Simulation summary

Formula; Space group; Method; Result
Cu13 Mg3; P4mm, #99; r2SCAN meta-GGA; "optical dielectric constant (real part, 633 nm) -14; Im(ε) at 633 nm 4.7"
La2Mg5; Ibam; r2SCAN meta-GGA; "intraband plasma frequency 1.71 eV; Fermi velocity vF (rms) 2.66 ×10⁵ m/s; bulk resistivity × electron mean free path 49.4 ×10⁻¹⁶ Ω m²; smallest intraband plasma frequency 1.67 eV; largest intraband plasma frequency 1.74 eV; product of bulk resistivity and mean free path (ρ0λ) along the optimal axis 48.4 ×10⁻¹⁶ Ω m²"
Cs1 Mn1 S2; C2/c, #15; r2SCAN+rVV10; computed energy gap 0.35 eV
As2 Mg2 Zn1; P3m1, #156; r2SCAN meta-GGA; bulk modulus B 63 GPa